DFT results

Calculations on TiW₃N₄ [Pm3̄m] with DFT-r2SCAN yield a Ti–N nearest-neighbor distance of 2.15 angstrom and a W–N nearest-neighbor distance of 2.15 angstrom.

With r²SCAN+rVV10, we obtain for Sr₂GeS₄ [Pnma] a Ge–S nearest-neighbor distance of 2.20 angstrom and a Sr–S nearest-neighbor distance of 2.91 angstrom.

Calculations on Sr₃Zn₄ [Immm] with DFT-r2SCAN yield a nearest-neighbour spacing d(Zn–Zn) of 2.53 angstrom and a Sr–Zn nearest-neighbor distance of 3.25 angstrom.

Calculations on Ca₅Y [Cm] with DFT-r2SCAN yield a nearest-neighbour spacing d(Ca–Ca) of 3.78 angstrom and a Ca–Y nearest-neighbor distance of 3.82 angstrom.

With r²SCAN+rVV10, we obtain for Ba₂YGeTe₅ [Cmc2₁] a Ge–Te nearest-neighbor distance of 2.62 angstrom, an Y–Te nearest-neighbor distance of 2.98 angstrom and a Ba–Te nearest-neighbor distance of 3.46 angstrom.

Calculations on RhSbSe [Pca2₁] with DFT-r2SCAN yield a Rh–Se nearest-neighbor distance of 2.56 angstrom and a Rh–Sb nearest-neighbor distance of 2.60 angstrom.

Calculations on Ba₆AgSe₂I₃ [C2/m] with r²SCAN+rVV10 yield a Ba–Se nearest-neighbor distance of 3.27 angstrom, an Ag–Ba nearest-neighbor distance of 3.29 angstrom and a Ba–I nearest-neighbor distance of 3.57 angstrom.

Calculations on Ti₄Pd₂Pt₃ [C2/m] with DFT-r2SCAN yield a Ti–Pt nearest-neighbor distance of 2.62 angstrom and a Ti–Pd nearest-neighbor distance of 2.69 angstrom.

Calculations on Mn₂O₃(OH) [Pmc2₁] with r²SCAN+U yield an O–H nearest-neighbor distance of 0.99 angstrom and a Mn–O nearest-neighbor distance of 1.86 angstrom.

With DFT-r2SCAN, we obtain for HoZn₃P₃ [P6₃/mmc] a Zn–P nearest-neighbor distance of 2.29 angstrom and a Ho–P nearest-neighbor distance of 2.82 angstrom.

Calculations on CsHoS2 [P63/mmc] with r²SCAN+rVV10 yield a Ho–S nearest-neighbor distance of 2.75 angstrom and a Cs–S nearest-neighbor distance of 3.44 angstrom.

Calculations on CaB₂S₄ [P2₁/c] with DFT-r2SCAN yield a B–S nearest-neighbor distance of 1.88 angstrom and a Ca–S nearest-neighbor distance of 2.85 angstrom.

Calculations on CsNaPtF₆ [P312] with DFT-r2SCAN yield a Pt–F nearest-neighbor distance of 1.95 angstrom, a Na–F nearest-neighbor distance of 2.31 angstrom and a Cs–F nearest-neighbor distance of 2.97 angstrom.

With DFT-r2SCAN, we obtain for NaLiInF₅ [C2/c] a Li–F nearest-neighbor distance of 1.84 angstrom, an In–F nearest-neighbor distance of 2.06 angstrom and a Na–F nearest-neighbor distance of 2.31 angstrom.

With DFT-r2SCAN, we obtain for Hf2TiNiIr2Al3 [Amm2] a Ni–Al nearest-neighbor distance of 2.43 angstrom, an Ir–Al nearest-neighbor distance of 2.67 angstrom, a Ti–Ir nearest-neighbor distance of 2.68 angstrom and a Hf–Ir nearest-neighbor distance of 2.74 angstrom.

With DFT-r2SCAN, we obtain for BaAl₂ [Fd3̄m] a nearest-neighbour spacing d(Al–Al) of 3.01 angstrom and a Ba–Al nearest-neighbor distance of 3.53 angstrom.

With r²SCAN+rVV10, we obtain for Tl3Pm2TbTe6 [C2/m] a Tb–Te nearest-neighbor distance of 3.10 angstrom, a Pm–Te nearest-neighbor distance of 3.15 angstrom and a Tl–Te nearest-neighbor distance of 3.42 angstrom.

Calculations on Bi₂CuMnO₆ [C2] with r²SCAN+U yield a Mn–O nearest-neighbor distance of 1.90 angstrom, a Cu–O nearest-neighbor distance of 1.94 angstrom and a Bi–O nearest-neighbor distance of 2.26 angstrom.

With r²SCAN+rVV10, we obtain for RbNaLiP [R3m] a Li–P nearest-neighbor distance of 2.66 angstrom, a Na–P nearest-neighbor distance of 2.82 angstrom and a Rb–Na nearest-neighbor distance of 3.32 angstrom.

Calculations on Na4CdSi2Se6 [C2] with DFT-r2SCAN yield a Si–Se nearest-neighbor distance of 2.27 angstrom, a Cd–Se nearest-neighbor distance of 2.81 angstrom and a Na–Se nearest-neighbor distance of 2.90 angstrom.

With DFT-r2SCAN, we obtain for Ac₂AgPuO₈ [P1̄] a Pu–O nearest-neighbor distance of 1.86 angstrom, an Ag–O nearest-neighbor distance of 1.97 angstrom and an Ac–O nearest-neighbor distance of 2.41 angstrom.

Calculations on Na2AgSbI6 [R3] with r²SCAN+rVV10 yield an Ag–I nearest-neighbor distance of 2.98 angstrom, a Sb–I nearest-neighbor distance of 3.02 angstrom and a Na–I nearest-neighbor distance of 3.12 angstrom.

Calculations on As₂Se₂S [P1̄] with r²SCAN+rVV10 yield an As–S nearest-neighbor distance of 2.29 angstrom and an As–Se nearest-neighbor distance of 2.39 angstrom.

Calculations on CsCd(CO₃)₂ [C2/c] with DFT-r2SCAN yield a C–O nearest-neighbor distance of 1.27 angstrom, a Cd–O nearest-neighbor distance of 2.25 angstrom and a Cs–O nearest-neighbor distance of 3.02 angstrom.